DFT results

According to r2SCAN on HSE06 geometries, the sulfur-magnesium pair (SO–MgHf) in monoclinic HfO2 (P21/c) (charge +1, spin 1/2, on the O site with 3 Hf at a mean 2.08 Å, about C1 symmetry, nucleus: O with 1 S at 1.61 Å, 2 Hf at 2.15 to 2.31 Å and 1 Mg at 2.47 Å, 1.61 Å from the atom with the most spin) (remark: this charge is never the stable one) has an eQV_zz/h at the ¹⁷O nucleus of -8.84 MHz and a net unpaired spin inside the atomic Voronoi polyhedron of 0.113 electrons. According to r2SCAN on HSE06 geometries, the silicon-carbon pair (SiHf–CO) in HfZrO4 (Pc) (polar orthorhombic phase, Hf and Zr in alternate (001) planes, charge -1, spin 1/2, on the O site with 2 Hf and 2 Zr at a mean 2.19 Å, about C1 symmetry, nucleus: O with 2 Hf at 2.07 to 2.12 Å and 1 Zr at 2.14 Å, 4.39 Å from the atom with the most spin) (remark: this charge is never the stable one) has an eQV_zz/h at the ¹⁷O nucleus of 1.59 MHz and a net unpaired spin inside the atomic Voronoi polyhedron of 0.015 electrons.